hybrid DFT (HSE06) gives an As_P center (site 3 of 5) in orthorhombic ordered In₀.₂Ga₀.₆Al₀.₂P (Imm2) (with 4% arsenic) a calculated maximum gap around the Fermi energy of 2.092 eV and a calculated energy separation between the highest filled and lowest empty states of 2.092 eV. hybrid DFT (HSE06) predicts that a neutral Asᵢ center in orthorhombic Sc₄As₃S (Cmmm) (pure-element reservoirs, 32-atom supercell) (remark: doubtful: it includes the strain energy of another functional's geometry) has a formation energy E_f of 3.7 eV. DFT-PBEsol gives Cd2Al8Sb2AsP5Se2 (Pm) a hole effective mass (harmonic mean over directions) of 0.308 m0 and an energy of mixing ΔE_mix (reference states: CdAl₄SbAs₃Se and CdAl₄SbP₃Se, both in space group Pm) of -0.163 meV/atom. hybrid DFT (HSE06) predicts that a Nb_Co center in hexagonal Co₃Si (P6₃/mmc) (1-in-18 replacement) has a substitution energy E_sub of -0.7 eV. r²SCAN+D3(BJ) gives a C_O center (6-fold site) in trigonal Ba₃SrNb₂O₉ (P3̄m1) (1-in-18 replacement) a substitution energy E_sub of 8.3 eV. DFT (r2SCAN) predicts that a neutral Ni_Pt center in tetragonal PtNi₅Al₆ (P4/mmm) (48-atom simulation cell) has an avg. 1NN radial relaxation around the defect (+ outward, − inward) of -0.043 angstrom and a maximum host-atom displacement of 0.084 angstrom. r²SCAN+SOC gives monoclinic Na₆CdGe₂ (C2/m) a calculated band gap of 0.0 eV. r²SCAN+D3(BJ)-ATM predicts that a neutral Oᵢ center in tetragonal Y₅Ag₂In (I4/mcm) (32-atom simulation cell) has a mean density of states in a window of roughly ±0.4 eV centred on E_F of 1.022 states/eV per atom. r²SCAN+D3(BJ) predicts that a neutral Sc_Hf center in triclinic Sc₂Hf₂N₃ (P1̄) (28-atom simulation cell) has a mean density of states in a window of roughly ±0.4 eV centred on E_F of 0.307 states/eV per atom. DFT-PBEsol predicts that a (112̄0) surface slab of LaCrAs₂ (roughly 8 angstroms thick, using the ordered phase's crystallographic axes, outermost lanthanum atoms replaced by yttrium) has a mean nearest-neighbour distance of 2.607 angstrom, a vertical height h between the lowest and highest atoms of 6.154 angstrom and a substituent–host nearest-neighbor distance in the film of 2.744 angstrom. LDA (VWN) gives a Mg_Bi center in demicheleite-(Cl) (bismuth sulfide chloride) (with 25% magnesium) (remark: doubtful: the moment doesn't fit the electron count, so bands are partly filled on this k-mesh) a net spin magnetisation per cell of 0.659 Bohr magnetons and a largest atomic spin magnetic moment of 0.258 Bohr magnetons. DFT (r2SCAN) gives the tetragonal NbRuCu (110) surface (I4mm) (4.6 Å thick layer) a vacuum work function of 4.7 eV.